NbNBr [P3m1], isolated sheet, 1 layer | PBE+D3(BJ) | cleaving energy 0.53 J m-2
BiSb3Te6 [Pm], sheet, 1 layer | PET-OMat-S+D3(BJ) (machine-learned potential) | cleaving energy 0.38 J m-2